Computed values

Within DFT-PBEsol, Li substituting for Mg (site 3 of 3) in Mg5Y3 in Cmmm (1 in 20) is found to have a density of states within about 0.4 eV of the Fermi energy of 0.867 states/eV per atom.

The (010) surface of Au6Ag2Ge in Cmmm (7.0 Å film) was studied in DFT-PBEsol, where its density of states within about 0.2 eV of the Fermi energy equals 0.380 states/eV per atom.

ordered Ga<sub>0.6</sub>Al<sub>0.4</sub>As<sub>0.6</sub>Sb<sub>0.4</sub> in Cm was studied in DFT-r2SCAN, where its V/N equals 25 Å3/atom.

Within DFT-r2SCAN, ordered Ba<sub>2</sub>NCl<sub>0.5</sub>I<sub>0.5</sub> in C2/m (remark: doubtful) is found to have an electron effective mass of 0.58 m_e.

Within DFT-HSE06, the (010) face of scandium iron cobalt antimonide (ScFeCo<sub>2</sub>Sb<sub>2</sub>) in Pmn2<sub>1</sub> (d<sub>slab</sub> = 8.2 Å) is found to have a calculated VBM–CBM gap of 0.0 eV.

The (110) face of half-Heusler BiPdYb (d<sub>slab</sub> = 11.7 Å) was studied in HSE03, where its calculated VBM–CBM gap equals 0.0 eV.

Sc<sub>5</sub>SbTe<sub>4</sub> in I4/m was studied in DFT-PBEsol, where its softest optical mode frequency at q = 0 (negative if unstable) equals 41.86 cm^-1.

Neutral antisite vanadium on the palladium sublattice in VPt<sub>2</sub>Pd intermetallic in P4/mmm (vs. pure elements, 32 atoms/cell) was studied in vdW-DF2 (remark: doubtful: it includes the strain energy of another functional's geometry), where its energy of formation equals -0.7 eV.

A neutral vacant selenium site (next to 4 Pb and 2 Sn) in lead tin selenide (PbSnSe<sub>2</sub>) in P-1 (vs. pure elements, 32 atoms/cell) was studied in DFT (LDA) (remark: doubtful), where its energy of formation equals 2.1 eV.

Within DFT-HSE06, the (100) face of lead cadmium sulfide (Pb<sub>3</sub>CdS<sub>4</sub>) in Imm2 (d<sub>slab</sub> = 6.1 Å) is found to have an ionization potential (IP) of 5.2 eV.

Within optB86b-vdW, a slab model of the (10-10) surface of magnesium lanthanum germanide (Mg<sub>6</sub>La<sub>2</sub>Ge<sub>3</sub>) (thickness ≈ 7 Å, indices referred to the ordered cell, Pb substituted for the outermost Ge) is found to have a workfunction of 3.9 eV.

Ti<sub>3</sub>Zr<sub>3</sub>Ge<sub>2</sub>Si in P-62m was studied in MS-B86bl (remark: doubtful: it includes the strain energy of another functional's geometry), where its formation enthalpy equals -0.8 eV/atom.

The (10-10) face of cesium vanadium iodide (CsVI<sub>3</sub>) in P6<sub>3</sub>/mmc (d<sub>slab</sub> = 6.9 Å) was studied in mBEEF (remark: not the ground state), where its total magnetic moment per atom equals 0.6 Bohr magnetons per atom.

Within DFT-PBEsol, a neutral vacant manganese site in TaMnRuGa intermetallic in F-43m (cell size N<sub>atoms</sub> = 32) is found to have an average outward breathing displacement of the defect's nearest neighbours of -0.045 Å and a maximum host-atom displacement of 0.051 Å.

The (110) face of ordered InTe<sub>0.5</sub>S<sub>0.5</sub> in Pmn2<sub>1</sub> (d<sub>slab</sub> = 12.5 Å) was studied in PET-MAD-S 1.6 (machine-learned potential), where its E<sub>surf</sub> equals 0.3 J m-2.

ordered Cs<sub>0.4</sub>Li<sub>0.6</sub>Br in C2/m was studied in DFT-HSE06, where its V/N equals 32 Å3/atom.

The (11-20) surface of BaIrGa2 in R-3m (12.8 Å film) was studied in DFT-r2SCAN, where its E<sub>surf</sub> equals 1.0 J m-2.

The (11-20) face of BaRhPd<sub>2</sub>Ga<sub>4</sub> intermetallic in R-3m (d<sub>slab</sub> = 10.6 Å) was studied in DFT-r2SCAN, where its density of states within about 0.2 eV of the Fermi energy equals 0.601 states/eV per atom.

Measurements on TmAs (Fm-3m) find a = 5.711 Å (NaCl type). Within DFT-PBEsol, rock-salt TmAs in Fm-3m is found to have a unit-cell edge length a of 5.707 Å, a mass density of 8.716 g/cm³, a mean nearest-neighbour distance of 2.853 Å and a smallest interatomic separation of 2.853 Å.

Within PET-OMat-S (machine-learned potential), the (100) face of Au<sub>4</sub>Cu<sub>4</sub>In intermetallic in I4/m (d<sub>slab</sub> = 8.0 Å) is found to have an E<sub>surf</sub> of 0.8 J m-2.

Experimentally, Cr (Im-3m) has a work function of 4.5 eV (in vacuum). The (001) surface of Cr in Pm-3n (12.9 Å film) was studied in DFT-PBEsol, where its workfunction equals 4.9 eV.

Within DFT-r2SCAN, Pd substituting for Si (12-fold site) in TiSi2 in C2/c (1 in 20) is found to have a unit-cell edge length a of 3.552 Å, a b-axis lattice constant of 13.49 Å, a lattice constant c of 3.592 Å, an average distance from the impurity site to the 12 nearest atoms of 2.781 Å and a ΔV<sub>atom</sub>/V<sub>atom</sub> of 1.175 %.

manganese iron germanide (MnFe<sub>6</sub>Ge<sub>6</sub>) in P6/mmm was studied in DFT-PBEsol, where its unit-cell edge length a equals 4.932 Å and its lattice constant c equals 7.881 Å.

The (001) face of PtPd<sub>4</sub>Cu<sub>4</sub> intermetallic in I4/mmm (d<sub>slab</sub> = 7.4 Å) was studied in r²SCAN+rVV10, where its workfunction equals 5.0 eV.

Within PET-MAD-S 1.6 (machine-learned potential), a neutral Li vacancy in Li2CdGe in Fm-3m (32-atom cell, from the pure elements) is found to have an energy of formation of 0.9 eV.

Sn3C5 in P-43m was studied in MACE-MPA-0 (machine-learned potential), where its V/N equals 13 Å3/atom.

Within PET-OMat-S (machine-learned potential), the (10-10) surface of MgAu4Zn2Al in R-3m (6.5 Å film) is found to have an E<sub>surf</sub> of 0.8 J m-2.

The (110) face of MoW<sub>2</sub>Ge<sub>2</sub>Si<sub>4</sub> in I4mm (d<sub>slab</sub> = 9.1 Å) was studied in DFT-PBEsol, where its E<sub>surf</sub> equals 2.3 J m-2.

lanthanum gold silver germanide (LaAuAgGe<sub>2</sub>) in I-4m2 was studied in DFT-PBEsol, where its calculated VBM–CBM gap equals 0.0 eV.

The (010) face of barium copper phosphide (BaCu<sub>2</sub>P<sub>4</sub>) in Fddd (d<sub>slab</sub> = 10.0 Å) was studied in DFT-PBEsol, where its calculated VBM–CBM gap equals 0.0 eV.

Within r²SCAN+rVV10, neutral antisite boron on the nitrogen sublattice in Sr<sub>4</sub>NaB<sub>3</sub>N<sub>6</sub> in Im-3m (cell size N<sub>atoms</sub> = 28) is found to have a calculated largest energy gap near the Fermi level of 1.103 eV and a calculated energy gap between occupied and unoccupied states of 1.103 eV.

Within DFT (LDA), barium magnesium zirconium oxide (BaMgZr<sub>2</sub>O<sub>6</sub>) in I-42m (remark: doubtful: it includes the strain energy of another functional's geometry) is found to have a formation enthalpy of -3.5 eV/atom.